DFT results

HISS gives TiSr2GeO6 (space group C2/m, no. 12) (same cell size and shape as Sr2TiSnO6) a computed lowest direct bandgap of 4.812 eV.

TPSSh gives Tl3SbSe3 (space group R3m, no. 160) (same cell size and shape as Tl3AsSe3) a computed lowest direct bandgap of 1.067 eV.

SCAN0 predicts that AlBP2 (space group P3m1, no. 156) (uniaxial [11-20] strain of +2%, laterally clamped) has a computed lowest direct bandgap of 2.835 eV.

LAK predicts that YTeF (space group P-6m2, no. 187) has a computed lowest direct bandgap of 1.262 eV.

M11 gives GeSi2 (space group I-4m2) (-3% biaxial strain in the (001) plane, other dimensions held) a computed lowest direct bandgap of 5.374 eV.

r²SCANh predicts that K2GeBr4 (space group C2/m, no. 12) has a computed lowest direct bandgap of 3.432 eV.

HSE gives CaS2 (calcium disulphide) (space group Immm, no. 71) a computed lowest direct bandgap of 2.883 eV.

In the lab, unstrained HgS (hexagonal, P3121) shows a band gap of 2.0 eV (300 K). HSE06+D3(BJ) gives cinnabar (mercury(II) sulfide) (under biaxial strain of +1% in the (0001) plane) a computed lowest direct bandgap of 2.224 eV, an E_strain of 0.435 meV per atom and an average in-plane normal stress (+ tensile, − compressive) of 0.394 GPa.

DD-r²SCANH predicts that BeMg3S2Se2 (space group R3m) has a computed lowest direct bandgap of 4.735 eV.

TPSSh predicts that NbHf2LaO8 (space group I-4, no. 82) has a computed lowest direct bandgap of 4.623 eV.

HSE predicts that AlAuScLi (space group F-43m, no. 216) has a computed lowest direct bandgap of 1.493 eV, a direction-averaged hole mass mh (harmonic mean) of 0.347 mₑ, a VRH shear modulus G of 66.02 GPa, a Hill Young's modulus EH of 161.8 GPa, an elastic stiffness c11 of 151.4 GPa and an elastic stiffness c12 of 71.76 GPa.

vdW-DF2 gives RaSr2Se3 (space group P-3m1) (-1% biaxial strain in the (11-20) plane) a computed lowest direct bandgap of 2.380 eV.